## Te [Pm-3m], (111) slab, 9.1 Å slab
hybrid DFT (HSE06) results
remark: doubtful: it includes the strain energy of another functional's geometry
surface energy: 0.4 J/m²

## CoSc4 [I4/m], (101) slab, 11.9 Å slab
DFT (PBEsol) results
surface energy: 1.6 J/m²

## ordered In0.8Ga0.2P0.8As0.2 [Imm2], (010) slab, 4.1 Å slab
AM05 results
remark: doubtful: it includes the strain energy of another functional's geometry
surface energy: 0.5 J/m²

## MgAg8Sn2 [C2/m], (100) surface, 14.6 Å film
DFT (PBEsol) results
surface energy: 0.8 J/m²

## Br3ClCs2Hg [Immm], (100) slab, 8.2 Å slab
PET-OMAD-S+D3(BJ) (machine-learned potential) results
surface energy: 0.3 J/m²

## W7Ag [Cmmm], (100) surface, 4.7 Å film
EAM (force field) results
surface energy: 2.7 J/m²

## IrNiY2 [Amm2], (110) slab, 8.4 Å slab
DFT (r2SCAN) results
surface energy: 1.3 J/m²

## CrTa8 [I4/mmm], (110) slab, 6.9 Å slab
MACE-MPA-0 (machine-learned potential) results
surface energy: 2.3 J/m²

## ScPtNiGa [P63mc], (10-10) surface, 10.8 Å film
r²SCAN+rVV10 results
remark: doubtful: it includes the strain energy of another functional's geometry
surface energy: 2.3 J/m²

## CoIr [R-3m], (10-11) slab, 6.8 Å slab
hybrid DFT (HSE06) results
remark: doubtful: it includes the strain energy of another functional's geometry
surface energy: 2.4 J/m²

## Cu8In [I4/mmm], (100) slab, 15.5 Å slab
DFT (PBEsol) results
surface energy: 1.7 J/m²

## In2Pd [Fm-3m], (111) slab, 18.3 Å slab
HISS results
remark: doubtful: it includes the strain energy of another functional's geometry
surface energy: 0.9 J/m²